crystal  space group  method  result
Au2MgCaBa  I-4m2, No. 119  r2SCAN  field gradient Vzz (Au) 25.8 ×10²¹ V/m²; field gradient's asymmetry (Au) 0.62; quadrupole coupling size (Au) 341 MHz; highest NQR line (Au) 181 MHz
In3PS3  Pmn21, No. 31  r2SCAN+rVV10 and r2SCAN  hole polaron mass 3.4 m_e